Computed values

NaCmNb4O12 (I4/mmm) by DFT (r2SCAN) -> electrons per atom (filled shells, Cm 6d) 1.0, band centre from the valence band top (filled shells, Cm 6d) -3.23 eV, electrons per atom (filled shells, Cm 5f) 7.1, band centre from the valence band top (filled shells, Cm 5f) -1.42 eV, electrons per atom (filled shells, Nb 4d) 2.4, band centre from the valence band top (filled shells, Nb 4d) -4.19 eV
Sr₂PtAl₃ (P6₃/mmc, hexagonal) by DFT (r2SCAN) -> electrons per atom (filled shells, Pt 5d) 9.1, band centre from the Fermi level (filled shells, Pt 5d) -3.63 eV, electrons per atom (filled shells, Al 3p) 2.6, band centre from the Fermi level (filled shells, Al 3p) -2.55 eV